Hg2CrTa2Se6 in C2/m was studied in r2SCAN+rVV10, where its μ_0M equals 0.083 T and its spin polarization at E_F equals -98 %.
CrHg3O2F6 in R-3m was studied in r2SCAN+U+rVV10, where its μ_0M equals 0.14 T.
Within r2SCAN, Pa2FePbO8 in I-4 is found to have a μ_0M of 0.35 T and a spin polarization at E_F of 23 %.
Rb2Ba2NpO6 in C2/m was studied in r2SCAN+U, where its μ_0M equals 0.048 T.